Calculated properties

At the PBE level, the (111) surface of L12 ScIr3 (Pm-3m) (6.7 Å film) shows a work function of 4.3 eV.

At the r2SCAN level, the EuS(110) surface (Fm-3m) (6.1 Å film) (remark: doubtful) shows a work function of 2.6 eV. Experiment gives EuS (cubic, Fm-3m) a work function of 3.3 eV.

According to PBEsol, the (010) surface of Fe3CoPdNi (Amm2) (3.7 Å film) has a work function of 4.7 eV.

According to PBE, a (010) surface slab of NiGe (about 10 Å thick) has a work function of 4.6 eV.

According to PBE, the D019 Ti3In(0001) surface (P63/mmc) (9.5 Å film) has a work function of 4.2 eV.

At the PBEsol level, a (111) surface slab of Ni3Fe (about 8 Å thick, with Co for the outermost Ni) shows a work function of 5.2 eV.

According to r2SCAN, the (101) surface of Zr2Rh (I4/mcm) (8.4 Å film) has a work function of 3.7 eV.

According to PBE, the (10-10) surface of AuCoAs2 (P-3m1) (6.7 Å film) has a work function of 4.8 eV.

According to r2SCAN+D3(BJ), a 2D slab of PdTaNbS6 (Cm) (2 layers) has a work function of 5.7 eV.

At the revPBE level, the (001) surface of alpha-Sr2VO4 (I4/mmm) (19.2 Å film) shows a work function of 1.3 eV.

At the PBEsol level, the FePt(11-20) surface (R-3m) (5.4 Å film) shows a work function of 4.8 eV.

According to PBEsol, a neutral missing Se atom (v(Se)) (site 2 of 2) in a sheet of Hf3S4Se2 (27-atom cell) has a work function of 4.8 eV.

At the LDA level, the NiSi2(110) surface (Fm-3m) (5.8 Å film) shows a work function of 5.1 eV. Experiment gives NiSi2 (Fm-3m) a work function of 5.03 eV.

At the PBEsol level, the Sc3AlN4(11-20) surface (R-3m) (4.6 Å film) shows a work function of 3.5 eV.

According to PBE+D3(BJ), a 2D slab of In2Te3 (R-3m) (2 layers) has a work function of 5.2 eV.

At the optB86b-vdW level, a 2D slab of HfSnS2Se2 (Pm) (1 layer) (remark: doubtful) shows a work function of 6.0 eV.

According to r2SCAN, the B2 YIr(110) surface (14.3 Å film) has a work function of 3.8 eV.

At the AM05 level, the (11-20) surface of Ta2AsP (P-6m2) (5.0 Å film) shows a work function of 4.3 eV.

According to LDA, the MnCoAs(100) surface (Pmm2) (8.8 Å film) has a work function of 4.2 eV.

At the optB88-vdW level, the SrPd2Ge2(100) surface (I4/mmm) (8.7 Å film) shows a work function of 3.6 eV.

At the revPBE level, the (10-10) surface of hcp Al (P63/mmc) (9.9 Å film) shows a work function of 4.0 eV. In the lab, Al (Fm-3m) shows a work function of 4.25 eV (clean surface in vacuum).

At the PBE level, the (001) surface of SrAg2Hg (Cmcm) (11.3 Å film) shows a work function of 3.6 eV.

According to WC, the anti-Ruddlesden–Popper Ca4As2O(100) surface (6.7 Å film) has a work function of 2.6 eV.

At the LDA level, the CoNi2Si6(100) surface (Immm) (7.5 Å film) shows a work function of 5.1 eV.

At the PBE level, the TaNbGa6(010) surface (C2/m) (9.6 Å film) shows a work function of 4.3 eV.

According to r2SCAN, a (010) film of NaO2 (about 8 Å thick) has a work function of 5.0 eV.

At the PW91 level, the CoIr2(0001) surface (P-3m1) (6.4 Å film) shows a work function of 5.3 eV.

According to PBEsol, the HfCoNiSi2(100) surface (I-4m2) (7.4 Å film) has a work function of 4.5 eV.

According to r2SCAN, a (010) film of NiSi2P3 (about 11 Å thick (on the ordered crystal's own axes), with As for the outermost P) has a work function of 5.4 eV.

At the r2SCAN level, the (110) surface of TiCrN2 (P4/mmm) (4.2 Å film) shows a work function of 3.3 eV.

At the PBE level, the orthorhombic PtSi(001) surface (5.9 Å film) shows a work function of 4.7 eV. When PtSi (Pnma) is measured, the work function is 5.4 eV (300 K).

According to r2SCAN, the (010) surface of Ta2NbCN2 (Amm2) (4.6 Å film) has a work function of 4.5 eV.